Calculated properties

compound & space group & case & theory & result \\
\hline
Rh-Pt-Ga compound RhPt₂Ga₂ & P-3m1 & - & DFT (r2SCAN) & lattice constant a 4.138 Å; lattice constant c 5.200 Å; density 13.62 g/cm³; mean distance to the nearest neighbour 2.521 Å \\
SrMgAgSn2 & I-4m2 & - & PET-OMat-S (machine-learned potential) & lowest optical phonon at the zone centre (negative if imaginary) 38.88 cm⁻¹ \\
Cu₂Te₂S & C2/m & (001) biaxial strain, ε = -1.5% & DFT (r2SCAN) & lowest optical phonon at the zone centre (negative if imaginary) 43.37 cm⁻¹ \\
YAg2Al & Fm-3m & - & optB88-vdW & volume 20 Å³/atom \\
chalcopyrite beryllium silicon nitride & I-42d & - & hybrid DFT (HSE06) & energy of formation -1.3 eV/atom \\
SrMgAg₂Si₂ (strontium magnesium silver silicide) & P-3m1 & - & DFT (r2SCAN) & volume 21 Å³/atom \\
LiLa2TaS4O2 & P1 & - & hybrid DFT (HSE06) & calculated band gap 2.5 eV \\
Ga4P3As & P3m1 & -0.5% biaxial strain in the (11-20) plane & GFN1-xTB (tight binding) & energy relative to the unstrained cell 0.485 meV/atom; mean in-plane stress, positive in tension -0.686 GPa \\